Simulation summary

With DD-PBE0 on HSE06 geometries, we obtain for an Al monovacancy (V(Al)) in corundum (Al2O3) (charge +3, spin 2, about C1 symmetry, nucleus: O with 3 Al at 1.88 to 1.96 Å, with the most spin, mean of 3 alike) (remark: a lower, rearranged state exists; the state is in doubt; the ground state is unsure) a ¹⁷O A_iso of -15.1 MHz, a ¹⁷O dipolar hyperfine coupling T (A∥ = a_iso + 2T) of -31.7 MHz, a CQ(¹⁷O) of -13.7 MHz and an atomic spin population (Voronoi partitioning) of 0.834 electrons. With DD-PBE0 on HSE06 geometries, we obtain for the Mg-vacancy pair (Mg(Hf)–V(O)) in monoclinic HfO2 in P21/c, #14 (charge -1, spin 1/2, on the O site with 3 Hf at a mean 2.08 Å, about C1 symmetry, nucleus: O with 2 Hf at 1.99 to 2.01 Å and 1 Mg at 2.11 Å, 3.63 Å from the atom with the most spin) a ¹⁷O A_iso of -12.6 MHz, a ¹⁷O dipolar hyperfine coupling T (A∥ = a_iso + 2T) of -2.15 MHz, a CQ(¹⁷O) of 1.03 MHz and an atomic spin population (Voronoi partitioning) of 0.032 electrons. Calculations on C on Si's site next to interstitial Cu in alpha-quartz SiO2 in P3221 (charge +2, spin 1/2, about C1 symmetry, nucleus: O with 1 Si at 1.61 Å and 1 Cu at 1.80 Å, 1.8 Å from the atom with the most spin) with PBEsol on HSE06 geometries yield a ¹⁷O A_iso of -4.82 MHz, a ¹⁷O dipolar hyperfine coupling T (A∥ = a_iso + 2T) of -28.6 MHz and an atomic spin population (Voronoi partitioning) of 0.178 electrons. Calculations on Fe at the Hf position (Fe(Hf)) in ZrHfO4 in Pc, #7 (polar orthorhombic phase, Hf and Zr in alternate (001) planes, charge +2, spin 2, about C1 symmetry, nucleus: O with 1 Fe at 1.83 Å and 2 Zr at 2.14 to 2.22 Å, 1.83 Å from the atom with the most spin) with DD-PBE0 on HSE06 geometries (remark: a lower, rearranged state exists; the ground state is unsure) yield a ¹⁷O A_iso of -4.62 MHz, a ¹⁷O dipolar hyperfine coupling T (A∥ = a_iso + 2T) of 4.73 MHz, a CQ(¹⁷O) of -7.18 MHz and an atomic spin population (Voronoi partitioning) of 0.036 electrons.